Computed values

| compound | space group | case | method | remark | calculated E_g [eV] | experiment |
|---|---|---|---|---|---|---|
| Mg2Cd2Zn2S5O | Cm | - | HSE06@PBE | - | 2.22 | - |
| lithium niobite (LiNbO2) | - | (11-20) surface plane, 4.3 Å thick film | DFT-r2SCAN | doubtful: the gap is so narrow that the bands may be crossed or inverted | 0.10 | - |
| Si | C2/m | (001) surface, 17.3 Å film, hydrogen-capped | DFT (LDA) | - | 0.67 | bulk Si (phase not stated): band gap 1.12 eV (near room temperature) |
| ordered Mo0.5W0.5STe | - | two-dimensional crystal | PBE0@PBE | - | 2.24 | - |
| Ti2SnGeO8 | Immm | - | DFT-r2SCAN | - | 2.02 | - |
| β-PbO | - | two-dimensional crystal, 1 monolayer | revPBE+D3(BJ) | - | 2.57 | bulk PbO (massicot, Pbcm): band gap 2.8 eV |
| ordered Sn0.5Ge0.5 | P6_3/mmc | (10-10) surface plane, 7.1 Å thick film | DFT-r2SCAN | - | 0.00 | - |
| HfSn2Te2S3Se | - | two-dimensional crystal | DFT-PBE | - | 0.00 | - |